OsAl in Pm-3m, osmium on the aluminum site | GGA-PBEsol (remark: it's magnetic in only some functionals) | Os defect site moment along the supercell's total magnetic moment 0.00 μB